| crystal | functional | remark | d_min(Al–Zr), adsorbate Al to surface Zr [Å] | shortest Al_ads–Al_surf distance [Å] | d_min(Br–Al), adsorbate Br to surface Al [Å] | d_min(I–Al), adsorbate I to surface Al [Å] | length of the Al–Br bond in the adsorbed state [Å] | maximum Al-I bond length within the adsorbate [Å] |
|---|---|---|---|---|---|---|---|---|
| AlBrI2 adsorbed on Al-terminated D023-ZrAl3(110) | rev-vdW-DF2 | some starts fell apart, so it may be short-lived | 2.79 | 2.85 | 2.53 | 2.87 | 2.61 | 2.74 |